First-principles data

Within r2SCAN, Cs2LiRhF6 (Fm-3m) is found to have an E<sub>f</sub> of -2.63 eV per atom.

Within HSE06, CaIn2Bi (P4/mmm) is found to have an E<sub>f</sub> of -0.41 eV per atom.